Simulation summary

pristine Cu(111), surface Cu atom (bonded to 9 Cu, and to Al of the adsorbate; level with the adsorbate-free surface's top heavy atom; one of 2 alike) beside the adsorbed product of the step AlHMe2 → AlMe2* + H*, coverage = 1.14/nm2
functional: r2SCAN on r2SCAN+rVV10 geometries
remark: the product may have lower forms
ground-state partial charge on Cu from Bader analysis: -0.06 e
Bader charge of Cu with the core hole (hole charge included): 0.45 e
difference between the highest and lowest initial-state Cu 2p3/2 shifts of like atoms: 0.34 eV